Computed values

Compound; Space group; Method; Static dielectric constant; experimental value
K2FeF4; I4/mmm; r2SCAN+U and HSE06; 8.3; -
Ca2InNbO6; P2_1/c; DFT (r2SCAN); 26.8; Ca(In0.5Nb0.5)O3 (alloy, perovskite): static permittivity = 30 (ceramic, microwave frequency)
Mn2CrO5; P2/c; r2SCAN+U and HSE06; 14.4; -
MgCr2SnSe6; R3; r2SCAN and HSE06; 17.1; -
BaDy2CuO5; Pnma; r2SCAN and PBEsol+U; 18.3; static permittivity = 14.9 (ceramic, microwave frequency)
InVSbO6; C2/c; r2SCAN+U and HSE06; 18.0; -
pyrite-type CdO2; -; DFT (r2SCAN); 9.2; -
YSi3N5; P2_12_12_1; DFT (r2SCAN); 14.8; -
RbSO2F; P2_1/m; DFT (r2SCAN); 5.0; -
CaGe(BO3)2; R-3; DFT (r2SCAN); 8.8; -
Cu2MoSe4; I-42m; r2SCAN and r2SCAN+rVV10; 8.6; -
Ti8O15; P-1; r2SCAN+U and HSE06; 50.7; -
Ag2(NH3)4SO4; P-42_1c; r2SCAN and r2SCAN+rVV10; 5.4; static permittivity = 6.85 (single crystal, in the basal plane, 293 K)
ordered Mg0.8Cd0.2S; P3m1; DFT (r2SCAN); 6.8; -
LaSnF7; P2_1/c; DFT (r2SCAN); 6.7; -
Li4Al3Ge3O12Cl; P-43n; DFT (r2SCAN); 5.4; -